We ran DFT-HSE06 on Pd₈Ni₃Pt [P1] (remark: doubtful: it includes the strain energy of another functional's geometry) and found that its excess enthalpy over a mechanical mixture of C2/m Pd₂Ni and C2/m Pd₂Pt is -32.50 meV atom⁻¹.